Simulation summary

Q: What does rev-vdW-DF2 give for ReTaS2Te2 (#187)?
A: The density of states within about 0.2 eV of the Fermi energy is 0.596 states/eV per atom.

Task: estimate the PBE result for In (P6/mmm).
Answer: density of states within about 0.2 eV of the Fermi energy 0.516 states/eV per atom and Fermi velocity averaged over the Fermi surface 11.41 10⁵ m/s